Calculated properties

[HSE06 on r2SCAN geometries] amorphous indium gallium zinc oxide with an atomic ratio of In:Ga:Zn = 2:3:1, O atom (bonded to 2 In and 1 Ga; 2.25 Å from the defect) at an O vacancy holding two H (charge +2; as one H on metal and a hydroxyl; the missing O was bonded to 2 In, 1 Ga and 1 Zn; nearest metals Ga at 1.8 Å, In at 2.2 Å, Zn at 2.5 Å, In at 2.5 Å and In at 3.6 Å) (remark: such values missed their lab check; a learned potential made the glass): oxygen-17 quadrupolar coupling C_Q = 5.69 MHz
[rev-vdW-DF2] Ir(cyclo[CCH2CH2CHCHCH2CH2CH])(MeCp) adsorbed on Ir(111): shortest bond from adsorbate Ir to surface Ir = 2.54 angstrom, shortest interfacial C–Ir bond, adsorbate C to surface Ir = 2.03 angstrom, longest C-C bond length in the adsorbate = 1.55 angstrom, length of the longest Ir-C bond within the adsorbed species = 2.23 angstrom
[DD-r2SCAN] 2H-AlN, Re dopant on an Al site (Re_{Al}), most stable configuration of each charge state (remark: not checked against measurements): trap level Et − Ev (2+/+) = 2.84 eV, pressure coefficient of the energy separation from the VBM up to the (+2/+1) level = -5 meV/GPa, pressure coefficient of the (+2/+1) transition level relative to the conduction band, as depth below the CBM = 49 meV/GPa
[r²SCAN] amorphous phase of InGaZnO4 (270 K/ps quench), O atom (bonded to 2 Ga and 1 Zn; 3.63 Å from the defect) at interstitial H (charge -1; as a hydroxyl; nearest metals Ga at 2.2 Å, Ga at 2.3 Å, Ga at 2.6 Å, Zn at 2.7 Å and Ga at 2.8 Å) (remark: such values missed their lab check; a learned potential made the glass; metals trap two of the electrons, and in HSE06 such forms are almost never as stable as charge +1; includes a lasting rearrangement of the glass): oxygen-17 quadrupolar coupling C_Q = 3.82 MHz, quadrupolar asymmetry = 0.82
[HSE06-D3(BJ)//r2SCAN+rVV10] chlorine-passivated silicon (001) 2×1 surface at −1.5% strain parallel to the surface, reaction GeH4(g) + Cl* → H* + GeH3Cl(g) (exchange with a surface group; the two bonds swap partners) at a surface Si atom, 2.29 nm² slab cell (remark: not checked against measurements; includes a rearrangement after desorption): energetic span δE, max(Ej − Ei) with state j after state i, desorption included = 1.65 eV
[r2SCAN + T-matrix and Boltzmann transport] zinc-blende GaP (F-43m), Sb on P's site, neutral (remark: this method missed its lab check): critical defect concentration for a 10% drop in κL at 300 K = 2.1e+18 cm^-3, critical defect concentration for a 50% drop in κL at 300 K = 4.7e+19 cm^-3
[ωB97M-V/C-PCM//B3LYP-D4 with no outer waters and a literature proton hydration energy] protolytic equilibrium [Ni(OH)2(H2O)4] ⇌ [Ni(OH)3(H2O)3]⁻ + H⁺ in aqueous medium (remark: the same calculation in ωB97M-V/SMD missed its lab check): −log Ka at 25 °C = 15.5
[rev-vdW-DF2] reaction Ti(N(CH3)2)2(NH)* → Ti(N(CH3)2)2* + NH* on N/Ti-terminated TiN(100) (remark: this method puts whole depositions too far uphill): surface reaction energy ΔE, each adsorbate in its own cell = 2.02 eV